Computed values

compound	space group	functional	shear modulus G [GPa]	Young's modulus [GPa]	Poisson ratio (ν)	ρ_calc [g/cc]	hydrostatic bulk modulus [GPa]	universal anisotropy
C14H16CdN2O6S	C2/c, No. 15	r²SCAN+rVV10	10.2	26.6	0.31	2.10	20.6	3.8